Computed values

Migration of the Ta interstitial in Ti$_{2}$N (P4$_{2}$/mnm, no. 136) was studied in r2SCAN, where its μ(Ta) in the lowest-energy state equals 0.0 Bohr magnetons, its ground-state relaxation volume equals 13.7 Å^3 and its shortest Ta–N interatomic distance in the most stable configuration equals 2.08 Å.
Ta on Al's site at the top of the slip by [001] on (110) in RuAl (Pm-3m) was studied in r2SCAN (remark: this method probably overstates the magnetism), where its magnetic moment of Ta at the site nearest the fault plane equals 0.03 Bohr magnetons and its magnetic moment of the tantalum atom at a site remote from the fault plane equals 0.00 Bohr magnetons.